Computed values

Crystal; Case; Method; Remark; ¹H Fermi contact hyperfine coupling [MHz]; ¹H hyperfine interaction along the principal axis of weakest coupling [MHz]; Principal ¹H hyperfine coupling constant of intermediate magnitude [MHz]; ¹H hyperfine coupling tensor principal component (largest in magnitude) [MHz]
amorphous gallium zinc oxide with an atomic Ga:Zn ratio of 5:1; "H atom (neighbours Ga at 1.74 Å (which has 4 O), Zn at 1.74 Å (3 O); nearest O at 2.52 and 2.54 Å) at an O vacancy holding one H (charge 0; as H on metal; the missing O was bonded to 2 Ga and 2 Zn; nearest metals Zn at 1.8 Å, Ga at 1.9 Å, Ga at 2.0 Å, Zn at 2.2 Å and Ga at 3.3 Å)"; DFT (r2SCAN); "not checked against measurements; a learned potential made the glass; it may ionize in a larger cell; this form is never the stable one in HSE06"; 112; 105; 108; 121